Simulation summary

Sc6PtGa5 [Cmmm] was studied in r2SCAN, where its ω_p equals 2.77 eV, its rms band velocity at the Fermi level equals 3.53 ×10⁵ m/s, its ρλ equals 26.1 ×10⁻¹⁶ Ω m², its smallest principal plasma frequency equals 2.35 eV, its maximum Drude plasma frequency equals 3.15 eV and its product of resistivity and electron mean free path along the most favourable axis equals 17.8 ×10⁻¹⁶ Ω m².

La2AuZn3 [Fmmm] was studied in r2SCAN, where its ω_p equals 3.70 eV, its rms band velocity at the Fermi level equals 4.01 ×10⁵ m/s, its ρλ equals 16.0 ×10⁻¹⁶ Ω m², its smallest principal plasma frequency equals 3.59 eV, its maximum Drude plasma frequency equals 3.78 eV and its product of resistivity and electron mean free path along the most favourable axis equals 15.0 ×10⁻¹⁶ Ω m².

Within r2SCAN, Hf2Cu2Al3 [Cmcm] is found to have an ω_p of 3.24 eV, an rms band velocity at the Fermi level of 3.85 ×10⁵ m/s, a ρλ of 20.0 ×10⁻¹⁶ Ω m², a smallest principal plasma frequency of 2.66 eV, a maximum Drude plasma frequency of 4.01 eV and a product of resistivity and electron mean free path along the most favourable axis of 14.0 ×10⁻¹⁶ Ω m².

YPt2Al3 [C2/m] was studied in r2SCAN, where its ω_p equals 4.11 eV, its rms band velocity at the Fermi level equals 5.25 ×10⁵ m/s, its ρλ equals 16.2 ×10⁻¹⁶ Ω m², its smallest principal plasma frequency equals 3.11 eV, its maximum Drude plasma frequency equals 5.49 eV and its product of resistivity and electron mean free path along the most favourable axis equals 9.63 ×10⁻¹⁶ Ω m².

BaAu2P [I-4m2] was studied in r2SCAN+rVV10, where its ω_p equals 3.32 eV, its rms band velocity at the Fermi level equals 4.92 ×10⁵ m/s, its ρλ equals 23.3 ×10⁻¹⁶ Ω m², its smallest principal plasma frequency equals 2.77 eV, its maximum Drude plasma frequency equals 4.20 eV and its product of resistivity and electron mean free path along the most favourable axis equals 17.2 ×10⁻¹⁶ Ω m².

Within r2SCAN, Hf4WZn3 [P4/mmm] is found to have an ω_p of 3.33 eV, an rms band velocity at the Fermi level of 4.17 ×10⁵ m/s, a ρλ of 19.5 ×10⁻¹⁶ Ω m², a smallest principal plasma frequency of 1.96 eV, a maximum Drude plasma frequency of 3.83 eV and a product of resistivity and electron mean free path along the most favourable axis of 15.0 ×10⁻¹⁶ Ω m².

Within r2SCAN, ZrRhGe [P-62m] is found to have an ω_p of 2.73 eV, an rms band velocity at the Fermi level of 2.63 ×10⁵ m/s, a ρλ of 18.7 ×10⁻¹⁶ Ω m², a smallest principal plasma frequency of 2.35 eV, a maximum Drude plasma frequency of 3.37 eV and a product of resistivity and electron mean free path along the most favourable axis of 13.6 ×10⁻¹⁶ Ω m².

Within r2SCAN, Mn3Co5 [Cmmm] is found to have an ω_p of 4.08 eV, an rms band velocity at the Fermi level of 4.22 ×10⁵ m/s, a ρλ of 15.1 ×10⁻¹⁶ Ω m², a smallest principal plasma frequency of 4.01 eV, a maximum Drude plasma frequency of 4.15 eV and a product of resistivity and electron mean free path along the most favourable axis of 14.4 ×10⁻¹⁶ Ω m².

Pt2CuAu6 [C2/m] was studied in r2SCAN, where its ω_p equals 6.30 eV, its rms band velocity at the Fermi level equals 8.44 ×10⁵ m/s, its ρλ equals 11.1 ×10⁻¹⁶ Ω m², its smallest principal plasma frequency equals 6.08 eV, its maximum Drude plasma frequency equals 6.62 eV and its product of resistivity and electron mean free path along the most favourable axis equals 10.4 ×10⁻¹⁶ Ω m².

Within r2SCAN, NbW3Be8 [P3m1] is found to have an ω_p of 3.54 eV, an rms band velocity at the Fermi level of 4.55 ×10⁵ m/s, a ρλ of 18.6 ×10⁻¹⁶ Ω m², a smallest principal plasma frequency of 2.81 eV, a maximum Drude plasma frequency of 4.67 eV and a product of resistivity and electron mean free path along the most favourable axis of 10.8 ×10⁻¹⁶ Ω m².

In4Sn4Bi [I4/mmm] was studied in r2SCAN, where its ω_p equals 7.60 eV, its rms band velocity at the Fermi level equals 11.6 ×10⁵ m/s, its ρλ equals 10.5 ×10⁻¹⁶ Ω m², its smallest principal plasma frequency equals 7.53 eV, its maximum Drude plasma frequency equals 7.63 eV and its product of resistivity and electron mean free path along the most favourable axis equals 10.2 ×10⁻¹⁶ Ω m².

Within r2SCAN+rVV10, Ta2NbTe4Se2 [P3m1] is found to have an ω_p of 1.68 eV, an rms band velocity at the Fermi level of 2.48 ×10⁵ m/s, a ρλ of 48.4 ×10⁻¹⁶ Ω m², a smallest principal plasma frequency of 0.15 eV, a maximum Drude plasma frequency of 2.05 eV and a product of resistivity and electron mean free path along the most favourable axis of 32.4 ×10⁻¹⁶ Ω m².